DFT results

We ran DFT-PBEsol on N substituting for C (site 2 of 2) in Ti5Al2C3 in R-3m (11.1% N) and found that its N(E) within ~0.4 eV of E_F is 0.346 states/eV per atom. When tetragonal Sn2InNi9 in #123 is calculated with SOGGA, the N(E) within ~0.4 eV of E_F is 1.066 states/eV per atom, the spin polarization near the Fermi level is -8.64 % and the largest on-site spin moment is 0.118 μB. We ran r²SCAN+SOC on YPt2Pd3 in C2/m and found that its N(E) within ~0.4 eV of E_F is 0.711 states/eV per atom. We ran DFT-PBEsol on orthorhombic Sn2AuNi5 in #40 and found that its N(E) within ~0.4 eV of E_F is 0.682 states/eV per atom.